| compound | space group | functional | result |
|---|---|---|---|
| Cr-Ru-Pd compound Cr4RuPd | F-43m | r2SCAN meta-GGA | unscreened plasma energy of free electrons 3.44 eV; lowest plasmon 10.83 eV; sunlight absorbed by an opaque piece 32 %; daylight through a 10 nm film 8 %; mean interband ε2 from 800 to 2500 nm 78 |
| copper tantalum telluride CuTaTe2 | P21/m | r2SCAN meta-GGA | unscreened plasma energy of free electrons 2.14 eV; least unscreened plasma energy over polarisations 1.53 eV; lowest plasmon 18.31 eV; sunlight absorbed by an opaque piece 62 %; daylight through a 10 nm film 37 %; width of hyperbolic range 0.00 eV |
| Ni-Au-Zn compound NiAuZn2 | P4/mmm | r2SCAN meta-GGA | unscreened plasma energy of free electrons 7.41 eV; least unscreened plasma energy over polarisations 7.35 eV; lowest plasmon 12.64 eV; plasmonic quality −ε1/ε2 at 633 nm 0.98; sunlight absorbed by an opaque piece 29 %; daylight through a 10 nm film 45 % |
| Ba-Au-Al compound BaAu3Al | Immm | r2SCAN meta-GGA | unscreened plasma energy of free electrons 4.01 eV; least unscreened plasma energy over polarisations 3.36 eV; plasmonic quality −ε1/ε2 at 633 nm 0.50; sunlight absorbed by an opaque piece 40 %; daylight through a 10 nm film 38 %; width of hyperbolic range 0.00 eV |